Within DFT-HSE06, MgAl2Se4 (I-4) is found to have a formation energy per atom of -1.15 eV atom⁻¹. In4GaAs4Sb (I-4m2) was studied in PBE0, where its theoretical Eg equals 0.72 eV. Within DFT-r2SCAN, the tantalum ruthenium silicide TaRu5Si4 (P4/mmm) (at 4 GPa) is found to have a lowest optical phonon frequency at Γ (imaginary shown as negative) of 32.26 cm-1. the zinc yttrium carbide ZnY3C (Pm-3m) was studied in r2SCAN-L, where its formation energy per atom equals -0.35 eV atom⁻¹. AgAuCuNbTe4 (P222) was studied in r2SCAN+SOC, where its effective mass of electrons equals 0.88 m₀. W3Cr intermetallic (Pm-3n) was studied in LAK, where its cell volume per atom equals 15.2 Å³/atom. Within DFT-HSE06, Ag2CdPbSe2Te2 (Fmm2) is found to have a formation energy per atom of -0.29 eV atom⁻¹. S2TeZn3 (P3m1) was studied in DFT-PBEsol, where its formation energy per atom equals -0.61 eV atom⁻¹.